Ruddlesden-Popper Sr3Fe2O7; r²SCAN, for the best-conducting or the mean polarisation (remark: above a zero of ε1 at 0.98 eV that is too damped to count); first plasmon energy Ep (best-conducting or mean polarisation) 3.76 eV
AlTi2V2N3 (P6_3/mmc); r²SCAN, for the best-conducting or the mean polarisation (remark: above a zero of ε1 at 0.37 eV that is too damped to count); first plasmon energy Ep (best-conducting or mean polarisation) 13.54 eV
2H-TaS2 (P63/mmc); r²SCAN, for the best-conducting or the mean polarisation; first plasmon energy Ep (best-conducting or mean polarisation) 1.12 eV
HfPd2Cd (Fm-3m); r²SCAN, for the best-conducting or the mean polarisation (remark: above a zero of ε1 at 2.04 eV that is too damped to count); first plasmon energy Ep (best-conducting or mean polarisation) 11.20 eV